Calculated properties

Crystal, Symmetry, Functional, Calculated band gap [eV]
CuAl5, I4/mcm, SG4, 0.00